Computed values

Calculations on C substituting for N in La2NP [R-3m] (under +1% of biaxial strain in the (0001) plane ({111} on the underlying cubic axes), 1 in 7) with LDA (remark: doubtful) yield a mean density of states in a window of roughly ±0.4 eV centred on EF of 0.272 states/eV per atom.